Simulation summary

Rb4HClBr2 (No. 10), -1% uniaxial strain along [001] by CHGNet 0.3.0+D3(BJ) (machine-learned potential) -> lowest zone-center optical phonon frequency (negative if imaginary) 33.69 cm^-1
SrMg2Y (No. 225) by PBEsol -> lowest zone-center optical phonon frequency (negative if imaginary) 117.8 cm^-1, mean free path of electrons at 300 K 3.979 nm